Simulation summary

At the r2SCAN+rVV10 level, yttrium manganese telluride (YMnTe₃) (Pnma) shows a mean atomic volume of 28.0 Å³/atom.
According to r2SCAN+rVV10, the (121) surface of Ni4Pd (I4/m) has an E_surf of 2.20 J/m².
According to r2SCAN+U+rVV10, titanium tantalum fluoride (TiTaF₇) (Imma) has a crystallographic density D_x of 4.17 g/cc, a decomposition energy ΔE_d (compound minus competing phases) of 88 meV atom⁻¹ and a DOS at the Fermi level of 0.18 per eV per atom.
According to r2SCAN+rVV10, potassium trithiostannate (Pnma) has a formation energy from the elements of -1.07 eV/atom.
At the r2SCAN+rVV10 level, hexagonal nickel(II) telluride (remark: the magnetic order is undecided) shows a maximum on-site magnetic moment of 0.31 μB, a volume magnetization μ_0M of 0.00 T, an absolute value of the spin polarization at E_F of 0.00 % and an energy of the lowest non-ferromagnetic order relative to the ferromagnetic state of -0.8 meV per magnetic atom.
According to DFT-r2SCAN, Tm2S3 (C2/m) has a shear modulus of 19 GPa and a Young's modulus of elasticity of 48 GPa.
At the r2SCAN+rVV10 level, zirconium trisulfide (P2₁/m) shows a magnetization M of 0.00 Bohr magnetons per atom.
According to r2SCAN+rVV10, the (011) ordered FrSr₀.₇₅Ca₀.₂₅Bi surface (Pm) has an E_surf of 0.42 J/m².